Simulation summary

one W adatom on strained Ti(0001) (ε<sub>xx</sub> = ε<sub>yy</sub> = +3%) by GGA-PBEsol (remark: functionals disagree on its spin) -> closest Ti separation at the diffusion saddle point (lowest-barrier hop) 2.32 angstrom, perpendicular height at the transition state for the most favourable hop, referenced to the clean surface's highest atom 1.45 angstrom, absolute Hirshfeld spin moment of the adatom at the saddle point of the easiest hop 0.02 μ_B